| crystal | system | method | remark | effective mode energy in charge state +2, one-dimensional +2/+1 configuration coordinate [meV] | reorganisation energy λ for q = +1, starting at the q = +2 equilibrium geometry [eV] | Huang–Rhys factor S for relaxation in charge state +1 from the geometry of charge state +2 | effective mode energy in charge state +1, one-dimensional +2/+1 configuration coordinate [meV] | free-to-bound emission linewidth at 0 K (electron capture in charge state +2) [eV] |
|---|---|---|---|---|---|---|---|---|
| monoclinic hafnia | hafnium-site lithium, total magnetic moment 3 μB for q = +2 and 2 μB for q = +1 | DFT-r2SCAN | the same atoms are lower as another defect; the spin is unsure; one charge would lose its carrier to a band; depends on the cell's size; such values missed their lab check | 25 | 0.37 | 6.2 | 31 | 0.39 |